Zr3NiRh2Al3 (P-62m) by r2SCAN meta-GGA -> volume 16.7 Å³/atom
SrCaAg2Sb2 (P-3m1) by r2SCAN+rVV10 -> closest Ag–Sb contact distance 2.73 Å, closest Ca–Ag contact distance 3.29 Å, closest Sr–Sb contact distance 3.46 Å
Ba2YAg5S6 (C2/m) by r2SCAN meta-GGA -> occupied S 3p band centre relative to the VBM -2.65 eV
ScPd7P2 (I4/mmm) by r2SCAN meta-GGA -> ε′(633 nm) 3.1, ε″(633 nm) 28
La7Co2In3 (Cmmm) by r2SCAN meta-GGA -> mean atoms-in-molecules (AIM) basin volume for La 26.8 Å3, mean atoms-in-molecules (AIM) basin volume for Co 20.1 Å3, mean atoms-in-molecules (AIM) basin volume for In 43.5 Å3
CaSc2Mg3 (P4/mmm) by r2SCAN meta-GGA -> volume 25.7 Å³/atom
NaInHfCl6 (P-31c) by r2SCAN+rVV10 -> In quadrupolar coupling magnitude 2.07 MHz, highest zero-field quadrupole resonance frequency of the In nuclei 0.345 MHz, Vzz(Hf) -1.02 ×10²¹ V/m², quadrupole asymmetry parameter for hafnium 0.00, Hf quadrupolar coupling magnitude 82.8 MHz, highest zero-field quadrupole resonance frequency of the Hf nuclei 17.7 MHz
Ta2NiB2 (Immm) by r2SCAN meta-GGA -> intensity reflection coefficient at 450 nm 45 %, intensity reflection coefficient at 550 nm 46 %, intensity reflection coefficient at 633 nm 50 %, intensity reflection coefficient at 650 nm 50 %
Tl3Sm3NpS8 (R-3m) by r2SCAN+rVV10 -> ab-plane effective electron mass 2.8 m0
YPdSi3 (P2/m) by r2SCAN meta-GGA -> Vzz(Y) 1.79 ×10²¹ V/m², quadrupole asymmetry parameter for yttrium 0.13, Vzz(Pd) -4.72 ×10²¹ V/m², quadrupole asymmetry parameter for palladium 0.02, Pd quadrupolar coupling magnitude 75.4 MHz, highest zero-field quadrupole resonance frequency of the Pd nuclei 22.6 MHz
LiNiCo2F8 (Cmmm) by r2SCAN+U -> ε′(633 nm) 2.4, ε″(633 nm) 0.43
Ca3BiP (R-3c) by r2SCAN+rVV10 -> average Bader charge of Ca 1.41 e, average Bader charge of Bi -2.05 e, average Bader charge of P -2.17 e
Ba2CaP2 (P21/c) by r2SCAN+rVV10 -> barium 5p occupation number per atom 6.0, occupied Ba 5p band centre relative to the VBM -12.92 eV, phosphorus 3p occupation number per atom 5.0, occupied P 3p band centre relative to the VBM -0.74 eV
YHfTiIr2 (I-4m2) by r2SCAN meta-GGA -> second-order elastic constant C11 181 GPa, second-order elastic constant C12 136 GPa, second-order elastic constant C13 126 GPa, second-order elastic constant C33 229 GPa, second-order elastic constant C44 25.4 GPa, second-order elastic constant C66 60.0 GPa
LaYCu4 (Immm) by r2SCAN meta-GGA -> La 5d PDOS at EF (states/eV/La atom) 0.89, La 4f PDOS at EF (states/eV/La atom) 0.11, Y 4d PDOS at EF (states/eV/Y atom) 0.85, Cu 3d PDOS at EF (states/eV/Cu atom) 0.064
Co3Ga5 (P-4n2) by r2SCAN meta-GGA -> net magnetization 0.00 μB/atom